crystal, space group, functional, result
Au3KSe2, "P-3m1, No. 164", r2SCAN+rVV10, calculated band-gap energy 1.25 eV
MnTlTe2, "C2/m, No. 12", r2SCAN, net spin moment 0.00 μB per atom
Mn2UC, "P4/nmm, No. 129", r2SCAN+rVV10, atomic volume 15.4 Å³/atom
FeHgF6, "P-1, No. 2", r2SCAN+U+rVV10, mass density 5.77 g/cm3; formation energy with respect to competing phases 29 meV per atom